DFT results

Task: estimate the GGA-PBEsol result for lattice diffusion of Ni in fcc Ag (remark: the same calculation in r2SCAN missed its lab check).
Answer: migration barrier of the pair of substitutional Ni and a vacancy on Ag sites 1.02 eV and migration barrier of the Ni interstitial or interstitialcy 0.54 eV

Q: What does rev-vdW-DF2 give for SiH4 adsorbed on the Ir(111) surface with 1.9 preadsorbed acetylacetonate ligands per nm² (1.61 nm² cell, acac: acetylacetonate) (remark: this method missed its lab check on clean surfaces; an adsorbed state may be short-lived; it may split as it lands)?
A: The adsorption energy (negative if bound) is -0.20 eV.

Q: What does r²SCAN give for Ir solute atom at an Ru lattice site, coherent TB on (10-11), in ruthenium metal (space group P6_3/mmc) (remark: not checked against measurements)?
A: The segregation energy (on the tighter site in the fault plane, negative if bound) is 0.004 eV and the segregation energy (on the lowest site near the fault, negative if bound) is -0.005 eV.

Task: estimate the ωB97X-D3(BJ) result for gaseous SnCl2⁻ (doublet, anion of: tin dichloride).
Answer: Sn-Cl distance (center to ligand) 2.481 Å and Cl-Sn-Cl angle 97 degrees